crystal; case; theory; remark; integrated IR absorption intensity per cell, polarised along the surface normal [km/mol]
amorphous SiO2 with 4.1 OH/nm²; "band of the bend of OH bonded to Si (the highest in wavenumber of 3 such; one mode per cell) at the reacting site before the step O-H* + SiMe3(OMe) → O-SiMe2(OMe)* + CH4, A_cell = 1.5 nm²"; rev-vdW-DF2; "not checked against measurements; one small patch, and a learned potential made the glass"; 14